Relaxed structures from a DFT study of WF6 adsorbed on bare Ru(10-10)

They can include metastable forms and reference structures, such as a clean host or a free molecule. Learned potentials proposed many of the starting structures, and made any amorphous part.

A slab (F6Ru64W), relaxed in rev-vdW-DF2 with the first 32 atoms held:
71
Lattice="10.8452 0 0 -5.4226 8.5487 0 0 0 29.1537" pbc="T T F"
Ru 0 1.069 5.027
Ru 2.711 1.069 5.027
Ru 5.423 1.069 5.027
Ru 8.134 1.069 5.027
Ru -2.711 5.343 5.027
Ru 0 5.343 5.027
Ru 2.711 5.343 5.027
Ru 5.423 5.343 5.027
Ru -1.356 3.206 5.81
Ru 1.356 3.206 5.81
Ru 4.066 3.206 5.81
Ru 6.779 3.206 5.81
Ru -4.066 7.48 5.81
Ru -1.356 7.48 5.81
Ru 1.356 7.48 5.81
Ru 4.066 7.48 5.81
Ru 1.356 1.069 7.375
Ru 4.066 1.069 7.375
Ru 6.779 1.069 7.375
Ru 9.49 1.069 7.375
Ru -1.356 5.343 7.375
Ru 1.356 5.343 7.375
Ru 4.066 5.343 7.375
Ru 6.779 5.343 7.375
Ru 0 3.206 8.157
Ru 2.711 3.206 8.157
Ru 5.423 3.206 8.157
Ru 8.134 3.206 8.157
Ru -2.711 7.48 8.157
Ru 0 7.48 8.157
Ru 2.711 7.48 8.157
Ru 5.423 7.48 8.157
Ru 2.711 5.343 9.743
Ru 5.435 5.343 9.72
Ru -0.001 1.068 9.756
Ru 2.71 1.066 9.752
Ru 5.422 1.069 9.756
Ru 8.133 1.072 9.752
Ru -2.715 5.343 9.756
Ru 0.002 5.343 9.751
Ru -1.348 3.202 10.534
Ru 1.363 3.203 10.541
Ru 4.067 3.212 10.539
Ru 6.772 3.205 10.525
Ru -4.073 7.481 10.526
Ru -1.348 7.484 10.534
Ru 1.363 7.483 10.541
Ru 4.067 7.474 10.539
Ru 4.094 5.343 12.025
Ru 6.8 5.343 12.046
Ru 1.349 1.039 12.068
Ru 4.052 1.079 12.071
Ru 6.772 1.099 12.068
Ru 9.475 1.058 12.071
Ru -1.347 5.343 12.071
Ru 1.327 5.343 12.071
Ru -0.025 3.187 12.753
Ru 5.429 3.201 12.821
Ru 8.156 3.197 12.756
Ru 2.696 3.281 12.795
Ru 2.696 7.405 12.795
Ru -2.689 7.489 12.756
Ru -0.025 7.499 12.753
Ru 5.429 7.485 12.821
F 5.039 4.126 14.648
W 3.313 5.343 14.634
F 5.04 6.557 14.647
F 2.798 3.383 14.9
F 2.801 7.303 14.9
F 1.45 5.344 15.01
F 3.76 5.342 16.466

A slab (F6Ru64W), relaxed in vdW-DF2 with the first 32 atoms held:
71
Lattice="11.1785 0 0 -5.5893 8.8114 0 0 0 30.0498" pbc="T T F"
Ru 0 1.101 5.181
Ru 2.795 1.101 5.181
Ru 5.589 1.101 5.181
Ru 8.384 1.101 5.181
Ru -2.795 5.507 5.181
Ru 0 5.507 5.181
Ru 2.795 5.507 5.181
Ru 5.589 5.507 5.181
Ru -1.398 3.304 5.988
Ru 1.398 3.304 5.988
Ru 4.191 3.304 5.988
Ru 6.987 3.304 5.988
Ru -4.191 7.71 5.988
Ru -1.398 7.71 5.988
Ru 1.398 7.71 5.988
Ru 4.191 7.71 5.988
Ru 1.398 1.101 7.602
Ru 4.191 1.101 7.602
Ru 6.987 1.101 7.602
Ru 9.782 1.101 7.602
Ru -1.398 5.507 7.602
Ru 1.398 5.507 7.602
Ru 4.191 5.507 7.602
Ru 6.987 5.507 7.602
Ru 0 3.304 8.408
Ru 2.795 3.304 8.408
Ru 5.589 3.304 8.408
Ru 8.384 3.304 8.408
Ru -2.795 7.71 8.408
Ru 0 7.71 8.408
Ru 2.795 7.71 8.408
Ru 5.589 7.71 8.408
Ru 2.795 5.507 10.045
Ru 5.6 5.507 10.021
Ru -0.002 1.1 10.057
Ru 2.794 1.098 10.053
Ru 5.587 1.103 10.057
Ru 8.383 1.105 10.053
Ru -2.799 5.507 10.056
Ru 0.003 5.507 10.052
Ru 6.979 3.304 10.847
Ru -4.199 7.711 10.847
Ru -1.389 3.299 10.855
Ru 1.407 3.299 10.866
Ru 4.19 3.316 10.868
Ru -1.389 7.715 10.855
Ru 1.407 7.716 10.866
Ru 4.19 7.699 10.868
Ru 1.389 1.067 12.444
Ru 4.174 1.115 12.449
Ru 6.979 1.136 12.444
Ru 9.763 1.089 12.449
Ru -1.391 5.507 12.449
Ru 1.352 5.507 12.438
Ru 4.215 5.507 12.414
Ru 7.012 5.507 12.418
Ru -0.029 3.281 13.14
Ru 8.41 3.294 13.145
Ru -2.768 7.721 13.145
Ru -0.029 7.734 13.14
Ru 5.608 3.293 13.216
Ru 2.773 3.385 13.19
Ru 2.774 7.63 13.19
Ru 5.608 7.722 13.216
F 5.197 4.268 15.085
W 3.451 5.508 15.116
F 5.197 6.747 15.085
F 2.914 3.516 15.36
F 2.914 7.499 15.36
F 1.548 5.508 15.452
F 3.925 5.508 16.975
